Calculated properties

Within PBE+D3(BJ), a sheet of BiSbSe2Te in No. 160 (1 layer) is found to have a cleavage energy of 0.4 J/m2.
A sheet of InGaSSe in No. 160 (4 layers) was studied in PET-MAD-S 1.6+D3(BJ) (machine-learned potential), where its cleavage energy equals 0.3 J/m2.
A sheet of PbC2O4 in P-1 (1 layer) was studied in LDA, where its cleavage energy equals 0.5 J/m2.
Within LDA, a sheet of ZrSeTe in No. 156 (2 layers) is found to have a cleavage energy of 0.3 J/m2.
Within r2SCAN+rVV10, a sheet of GeBi2Te4 in R-3m (1 layer) is found to have a cleavage energy of 0.3 J/m2.
A sheet of MgPb3I8 in No. 10 (2 layers) was studied in PBE+D3(BJ), where its cleavage energy equals 0.2 J/m2.
Within PBE+D3(BJ), a sheet of CdI2-type MgI2 (2 layers) is found to have a cleavage energy of 0.2 J/m2.
Within LDA, a sheet of ZrTiSn2S8 in No. 3 (2 layers) is found to have a cleavage energy of 0.2 J/m2.
A sheet of TiSnSSe3 in No. 6 (1 layer) was studied in r2SCAN+D3(BJ), where its cleavage energy equals 0.3 J/m2.
A sheet of ordered GaTe0.5Se0.5 in No. 160 (3 layers) was studied in PBE+D3(BJ), where its cleavage energy equals 0.3 J/m2.
A sheet of AgCdSb3 in No. 107 (3 layers) was studied in LDA, where its cleavage energy equals 0.5 J/m2.
Within PBE+D3(BJ), a sheet of NbMoWS6 in No. 1 (2 layers) is found to have a cleavage energy of 0.6 J/m2.
Within LDA, a sheet of BN in No. 42 (1 layer) is found to have a cleavage energy of 0.2 J/m2.
A sheet of 2H-WS2 in P63/mmc (2 layers) was studied in rev-vdW-DF2, where its cleavage energy equals 0.4 J/m2.
Within LDA, a sheet of CaNiPI in No. 160 (3 layers) (remark: doubtful) is found to have a cleavage energy of 0.2 J/m2.
Within PBE+D3(BJ), a sheet of AlOCl in No. 59 (2 layers) is found to have a cleavage energy of 0.2 J/m2.